DFT results

Task: estimate the PBE0-D3(BJ) on r2SCAN+rVV10 geometries result for the reaction P=O + H2 → P(H)-OH of one molecule with one P=O bond in Si32P4O74 model of phosphosilicate glass with one phosphorus atom per eight silicon atoms (lowest found in a search over such bonds) (remark: barely checked against measurements; the glass is a bond-switching model; probably about 0.2 eV too low, to judge by coupled cluster on molecules).
Answer: energy of the transition state with respect to the separated reactants (free molecule and glass) 1.54 eV

Q: What does r2SCAN+rVV10 give for the reaction Si-O + CH3OH → Si-OCH3 + H-O of one molecule with one Si-O bond in Si28B6P4O75 model of BPSG with three B and two P for every 14 Si (at one 1.61 Å bond picked as typical, with the attacked Si bonded to 4 O, and the leaving O to 2 Si at an angle of 137° to the bond) (remark: barely checked against measurements; the glass is a bond-switching model; probably about 0.2 eV too low, to judge by coupled cluster on molecules; the highest of 2 saddles)?
A: The energy of the transition state with respect to the separated reactants (free molecule and glass) is 1.67 eV and the activation barrier ΔE‡ referenced to the molecule's most stable precursor state at the bond is 1.59 eV.